Simulation summary

compound	symmetry	case	method	remark	energy of substitution [eV]
Sn3SeTe2	P-3m1	Cl substituting for Se, 1 in 4	MS-PBEl	doubtful	0.33
NbPd2	Immm	Zn substituting for Pd, 1 in 18	r2SCAN	-	0.27
LaAuAs	P6_3/mmc	As-site Si (SiAs), 1 of 8 replaced	r2SCAN+SOC	-	0.12
Zr6FeAs2	P31m	As-site Si (SiAs), 1 of 6 replaced	mBEEF	doubtful: it includes the strain energy of another functional's geometry	1.05
LaAg5	P6/mmm	Ag-site Cu (CuAg) (6-fold site), 1 of 30 replaced	PBEsol	-	0.22
Ti2CSi	P6_3/mmc	Si-site Bi (BiSi), 1 of 8 replaced	r2SCAN	-	1.43
fluorite-type PtSn2	-	Pt-site Nb (NbPt), 1 of 8 replaced	r2SCAN	doubtful	2.44
ordered InP0.75As0.25	Pmm2	As-site S (SAs), 1 of 4 replaced	optPBE-vdW	doubtful: it includes the strain energy of another functional's geometry	-0.21
BaBi4O6Cl2	I4/mmm	Cl-site S (SCl), 1 of 4 replaced	rVV10	-	1.53
URu2Si2	C2/m	Zr substituting for U, 1 in 6	r2SCAN	doubtful: it includes the strain energy of another functional's geometry	-0.17
Y5Pd4In	P4/mmm	Y-site La (LaY) (14-fold site), 1 of 20 replaced	SG4	doubtful: it includes the strain energy of another functional's geometry	0.37
Gd3YO6	R-3	Y-site Al (AlY) (site 2 of 2), 1 of 4 replaced	HSE06	doubtful: it includes the strain energy of another functional's geometry	2.64
PdGeS3	C2/m	Ge-site Ga (GaGe), 1 of 6 replaced	HSE06	doubtful: it includes the strain energy of another functional's geometry	0.66
CaTiF6 (calcium fluorotitanate)	Fm-3m	F-site O (OF), 1 of 24 replaced	SOGGA	doubtful: it includes the strain energy of another functional's geometry	4.09
In2Ga5P6As	P1	In-site Pb (PbIn) (next to 2 As and 2 P), 1 of 4 replaced	PET-OMat-S (machine-learned potential)	-	1.24
CdZn6S7	R3m	P substituting for S (site 4 of 7), 1 in 21	MACE-MPA-0 (machine-learned potential)	-	1.57
Ga3Al4As2Sb5	P1	Al-site Ge (GeAl) (site 3 of 4), 1 of 8 replaced	PBEsol	-	1.04
PtTe2	P-3m1	Sc substituting for Pt, 1 in 9	MS1	doubtful: it includes the strain energy of another functional's geometry	-0.33
Zr6PtSb2	P31m	Sb-site Pb (PbSb), 1 of 12 replaced	PBEsol	-	1.36
Pd2Cu	I4/mmm	Fe substituting for Cu, 1 in 9	PET-OMat-S (machine-learned potential)	-	-0.28
CaScTiPt2	I-4m2	Sc-site Ta (TaSc), 1 of 5 replaced	BEEF-vdW	doubtful: it includes the strain energy of another functional's geometry	1.32
In5Ga2P5As2	Cm	Ga-site Zn (ZnGa) (next to 4 P), 1 of 6 replaced	vdW-DF	doubtful: it includes the strain energy of another functional's geometry	0.66
TaNb2Al	P4/mmm	Ta-site Mo (MoTa), 1 of 8 replaced	optB88-vdW	doubtful: it includes the strain energy of another functional's geometry	0.08
alpha-iron disilicide	-	Si-site Co (CoSi), 1 of 16 replaced	AM05	doubtful: it includes the strain energy of another functional's geometry	1.04
NbTe4 (niobium tetratelluride)	C2/c	Nb-site Pd (PdNb), 1 of 6 replaced	PBEsol	doubtful	2.16
B3 zinc(II) oxide	-	Zn-site Ag (AgZn), 1 of 16 replaced	HSE06	doubtful: it includes the strain energy of another functional's geometry	4.88
Ba2Ti2Fe2As4O	Fmmm	P substituting for As (next to 4 Ti), 1 in 12	PET-MAD-S 1.6 (machine-learned potential)	-	-0.13
LaScAu4In2	R-3m	Ag substituting for Au (14-fold site), 1 in 16	PET-OMat-S (machine-learned potential)	-	0.55
Hf2SnS4Se2	P-3m1	Se-site Te (TeSe), 1 of 8 replaced	r2SCAN+D3(BJ)	-	0.79
MgCu2O3	Pmmn	P substituting for Mg, 1 in 8	N12	doubtful: it includes the strain energy of another functional's geometry	1.44
SrVP2O8	C2/m	O-site Se (Se_O) (site 2 of 3), 1 of 24 replaced	PBEsol	-	3.62
Mg2Au3Bi	P4/mmm	Bi-site As (AsBi), 1 of 4 replaced	r2SCAN+SOC	doubtful: it includes the strain energy of another functional's geometry	0.48